[r2SCAN] B-substituted diamond (Fd-3m, B/(B+C) = 3.12%, B content 5.5×10²¹ cm⁻³), periodic charge-neutral doping, pristine r2SCAN lattice constants, SOC not included (remark: not checked against measurements): distance of EF below the VB edge (undoped host, equal number of holes, jellium countercharge) = 0.824 eV
[r2SCAN] amorphous oxide with a metal composition of In:Ga:Zn = 1:1:4, O atom (bonded to 1 Ga and 2 Zn; 3.06 Å from the defect) at an O vacancy with one H 4.2 Å away (charge -1; as H on metal; the missing O was bonded to 4 Zn; the metals nearest to the vacant site are Zn at 1.5 Å, Zn at 1.7 Å, In at 2.1 Å, Zn at 2.7 Å and Zn at 3.3 Å) (remark: such values missed their lab check; a learned potential made the glass; it may ionize in a larger cell; metals trap two of the electrons, and in HSE06 such forms are almost never as stable as charge +1): electric quadrupole coupling constant C_Q of the O-17 nucleus = 5.07 MHz, ηQ = 0.47
[RPBE//rev-vdW-DF2] SiH₃N(CH₃)₂ on Si-terminated tetragonal WSi₂(112) in the presence of preadsorbed oxygen (12.9 × 10¹⁴ atoms/cm²), lateral cell area: 1.24 nm² (remark: the same calculation in rev-vdW-DF2 missed its lab check on clean surfaces; the surface itself rearranges; may include a further rebuilding of the surface): adsorption energy E_ads (negative = bound) = -0.14 eV, ΔΔE_ads vs. clean surface (positive = weaker binding) = 0.10 eV
[r2SCAN+rVV10] hydroxylated (001) surface of monoclinic HfO₂ with 7.6 bridging OH groups per nm², band of the antisymmetric Hf-O stretch of OH bonded to two Hf (mixed with the bend of OH bonded to two Hf; one mode per cell) at the reacting site after the step O-H* + (O)2HfCl2* → (O)3HfCl* + HCl (earlier: HfCl4 binds at O-H and loses Cl as HCl, then the grafted group loses Cl as HCl to another O-H; one surface proton had also moved), A_cell = 1.1 nm² (remark: the product may have lower forms; less sure, as it couples to atoms that were held): band composition (share of the assigned motion) = 42 %
[RPBE//r2SCAN+rVV10] F-covered Ta(110) (7.3 F atoms per nm² on the terrace), etch step *TaF2 + *F → TaF3(g) (the Ta is an adatom, and takes F from the terrace), A = 1.23 nm² per surface cell (remark: not checked against measurements; a structure isn't fully relaxed): effective activation energy Ea,eff (largest uphill climb from any state to a later one, desorption included) = 2.39 eV
[r2SCAN+rVV10//rev-vdW-DF2] reaction Ti(N(CH3)2)2Cl2* → Ti(N(CH3)2)Cl2* + N(CH3)2* on Al-terminated γ-TiAl(110) precovered with 7.3 Cl per nm², lateral cell area: 1.37 nm² (remark: the same calculation in rev-vdW-DF2 missed its lab check on clean surfaces' barriers; the layer has a lower arrangement that the search missed; the surface itself rearranges; counts from the reactant's rearranged layer; the top may be too high, as its layer is in a higher form than the reactant's; the search may have missed a lower arrangement of the layer; may include a further rebuilding of the surface; the layer is metastable; the slab's lower magnetic state isn't used; it binds differently on the clean surface): coverage-induced shift of the transition-state energy from its clean-surface value, both relative to the gas phase = 1.67 eV
[HSE06] amorphous In-Ga-Zn oxide (In:Ga:Zn = 5:1:6), O vacancy with one H 2.7 Å away (charge 0; as H on metal; the missing O was bonded to 2 In and 2 Zn; the metals nearest to the vacant site are In at 2.0 Å, Zn at 2.0 Å, In at 2.2 Å, Zn at 2.7 Å and Ga at 3.6 Å) (remark: not checked against measurements; a learned potential made the glass): energy of charge state q minus the mean energy of states q−1 and q+1 (q is never stable when positive) = 0.83 eV
[HSE06] MgO in Fm-3m, Cr on Mg's site, net spin 2 μB at charge +2 and 3 μB at charge +1 (remark: such energies were too low in their lab check): vertical emission energy for radiative capture of an electron by the defect in charge state +2 = 4.74 eV, E_opt (vertical), hole photoionization to the valence band from charge +2 = 1.80 eV
[TASK] Al_Ga point defect close to the interface of amorphous Al₂O₃ on amorphous InGaZnO₄, 5-coordinated site (all O) in amorphous InGaZnO₄, 0.3 Å away from interface 2 (remark: one site in one model; the glass itself may hold the carrier; involves a charge at which the stack's own anions bond to each other; not converged with the cell's size; the same calculation in HSE06 missed its lab check): thermodynamic transition level ε(+2/0) relative to the valence band maximum of amorphous InGaZnO₄ = 0.17 eV
[PBE0-D3(BJ)/SMD//B3LYP-D4] the aqueous cleavage of the Cd-Se bond of Cd(OH)(H2O)2-SeH (a cluster model of CdSe) by water, 3 further explicit waters, in pure water, hydrolysis (remark: this method missed its lab check; the metal has fewer neighbors than in many solids, so may react far more easily than its film; the metal may hold too few waters; ωB97M-V's barriers on metals are below measured ones): activation free energy at 25 °C (largest rise from the reactants or any earlier minimum) = 63.6 kJ/mol, decadic logarithm of the Eyring–Polanyi rate per bond in s⁻¹ at 25 °C in neat water = 1.6
[r2SCAN+rVV10] vitreous Y₂O₃, one triplet O2 molecule, static geometry at the minimum-energy site of one simulation cell, centre 1.03 Å from the closest atom of the guest-free glass, closest contact O···Y = 2.47 Å (remark: a learned potential made the glass; bonds of the glass change; the search can miss sites where the gas takes an electron or reacts; the gas is partly an ion, which semilocal DFT favours; some of the gas's spin passes to the glass; another electronic state may be lower): net Bader charge on the molecule = -0.49 e, fraction of the free-molecule spin retained on the molecule = 0.74, intramolecular bond distance = 1.274 angstrom, maximum host-atom displacement = 1.83 angstrom, glass deformation energy E_def = 0.26 eV
[r2SCAN] amorphous In-Ga-Zn oxide (In:Ga:Zn = 3:2:1), O atom (bonded to 1 In, 1 Ga and 2 Zn; 2.80 Å from the defect) at interstitial H (charge +1; as a hydroxyl; nearest metals Ga at 2.4 Å, Zn at 2.4 Å, Zn at 2.6 Å, In at 2.6 Å and In at 2.7 Å) (remark: such values missed their lab check; a learned potential made the glass): electric quadrupole coupling constant C_Q of the O-17 nucleus = -2.08 MHz, ηQ = 0.28
[HSE06 on r2SCAN geometries] amorphous In-Zn mixed oxide with a molar In-to-Zn ratio of 2:1, In atom (neighbours O at 2.08, 2.15, 2.19, 2.25 and 2.61 Å; H at 1.82 Å; nearest metal In at 3.04 Å; 1.82 Å from the defect) at interstitial H (charge -1; as H on metal; nearest metals In at 1.8 Å, In at 1.9 Å, Zn at 2.6 Å, In at 3.2 Å and Zn at 3.5 Å) (remark: such values missed their lab check, which had only other elements; a learned potential made the glass; usually not the lowest form at this charge): ¹¹⁵In quadrupolar coupling constant C_Q = 333 MHz, ηQ = 0.20
[DD-r2SCAN] hafnon (hafnium(IV) silicate), P substitutional on Si adjacent to a Hf-site vacancy (PSi–VHf), ground-state structure at each charge state q (remark: its two charges lie on unlike sites or axes; not checked against measurements): transition level (-1/-3) above Ev = 2.54 eV, pressure coefficient of ε(-1/-3) − EV = 14 meV/GPa, shift per unit pressure of the (-1/-3) trap depth measured from the conduction band edge, EC − ET = 10 meV/GPa
[r2SCAN] amorphous Ga-Zn oxide (Ga:Zn = 5:1), O atom (bonded to 2 Ga and 1 Zn; 3.05 Å from the defect) at interstitial H (charge -1; as a hydroxyl; nearest metals Ga at 2.3 Å, Zn at 2.4 Å, Ga at 2.6 Å, Ga at 3.1 Å and Zn at 3.2 Å) (remark: not checked against measurements; a learned potential made the glass; metals trap two of the electrons; without the cell's charged background, about 0.2 eV higher per unit of positive charge; with the core hole its sign may differ): initial-state O 1s binding energy relative to the average for oxygen in the defect-free film = -0.43 eV, change in the atom's initial-state O 1s binding energy on introducing the defect = 0.00 eV
[r2SCAN on HSE06 geometries] wurtzite GaN in P63mc, Mg on Ga's site next to P on N's site, charge 0, spin 1/2, about C3v symmetry, nucleus: N with 3 Ga at 1.91 to 1.93 Å and 1 Mg at 1.99 Å, 3.28 Å from the atom with the most spin, mean of 3 alike: ¹⁴N quadrupole coupling constant e²qQ/h = -1.87 MHz, spin-up minus spin-down electron count in the atom's Voronoi cell = 0.068 electrons
[RPBE on rescaled r2SCAN geometries] titanium (Ti) in P6₃/mmc, freestanding NW (wire axis ∥ [101̄0], D = 0.78 nm), 14 atoms per period (remark: this method missed its lab check on elements' work functions; partly reconstructed from the ideal cut): work function = 3.51 eV
[RPBE//r2SCAN+rVV10] GaF3(01-12) at its fivefold site, reaction Ga(OiPr)2* + F* → Ga vacancy + GaF(OiPr)2(g) at a top Ga atom (originally bonded to 5 F), 2.01 nm² cell (remark: not checked against measurements; a state may be metastable): energy cost of releasing the etch product from the surface into the gas phase = 1.00 eV
[HSE06 ΔSCF on r2SCAN+rVV10 geometries] hydroxylated (0001) slab of hexagonal La₂O₃ (OH coverage: 10.0 nm⁻²), C atom (in C2H5Al; bonded to 2 H, C and Al) of the adsorbed product of the step O-H* + O-AlEt2* → (O)2AlEt* + C2H6 (earlier: AlEt3 monomer binds at O-H and loses Et as C2H6), at a coverage of 0.83/nm² (remark: not checked against measurements; one of several forms of this termination; the surface is metastable, as it has a lower form; the product may have lower forms; a little less sure, as it converged slowly): C 1s core-level shift vs. C bonded to 2 H, C and Al in gas-phase Al(C2H5)3 = -2.07 eV
[HSE06] H_i near the a-Al₂O₃/a-Si₃N₄ interface, distance to interface 2 = 1.1 Å, in a-Si₃N₄, CN(O) = 1 at q = +1, CN(Al) = 1 and CN(Si) = 1 at q = -1, EF - E_VBM(a-Si₃N₄) = 0, μ referenced to H₂ molecules (remark: one site in one model; its depth differs with its charge; not checked against measurements): defect formation energy in charge state +1 = -0.90 eV
[rev-vdW-DF2] reaction CH3OH* → CH3* + OH* on Rh(111) precovered with 1.9 (MeCp) per nm², lateral cell area: 1.57 nm² (remark: this method missed its lab check on clean surfaces' barriers; it binds differently on the clean surface; the clean surface's cell may differ in width): coverage-induced shift of the transition-state energy from its clean-surface value, both relative to the gas phase = 0.27 eV
[RPBE on rescaled r2SCAN geometries] vanadium disilicide (VSi₂) in P6₂22, bound B–vacancy pair, with the vacancy on the V site, (remark: not checked against measurements): base-10 logarithm of the number of vacancies per host atom needed to bind half of the boron atoms at 100 °C = -6.5, base-10 logarithm of the number of vacancies per host atom needed to bind half of the boron atoms at 400 °C = -4.1, base-10 logarithm of the number of vacancies per host atom needed to bind half of the boron atoms at 800 °C = -3.0
[HSE06] wurtzite aluminium nitride, Co substitutional on Al (CoAl), charge -2, spin 1, about C1 symmetry, nucleus: N with 3 Al at 1.81 Å and 1 Co at 2.14 Å, 2.14 Å from the atom with the most spin: ¹⁴N Fermi contact hyperfine constant = 2.35 MHz, axial part b of the ¹⁴N hyperfine interaction (A∥ = a_iso + 2b) = 0.59 MHz, ¹⁴N quadrupole coupling constant e²qQ/h = 0.39 MHz, quadrupolar asymmetry parameter ηQ = 0.17, spin-up minus spin-down electron count in the atom's Voronoi cell = 0.002 electrons, s-orbital spin population in the atom's PAW sphere = 0.001 electrons
[PBEsol on HSE06 geometries] monoclinic zirconium(IV) oxide in P2₁/c, C substitutional on O adjacent to a C substitutional on O (CO–CO), charge +1, spin 1/2, on the O site with 3 Zr at a mean 2.09 Å and the O site with 3 Zr at a mean 2.09 Å, about C1 symmetry, nucleus: O with 4 Zr at 2.12 to 2.31 Å, 3.69 Å from the atom with the most spin: isotropic hyperfine interaction with the oxygen-17 nucleus = -4.99 MHz, uniaxial hyperfine constant b of the oxygen-17 nucleus (A∥ = a + 2b) = -2.12 MHz, ¹⁷O quadrupolar coupling constant CQ = 0.63 MHz, spin-up minus spin-down electron count in the atom's Voronoi cell = 0.018 electrons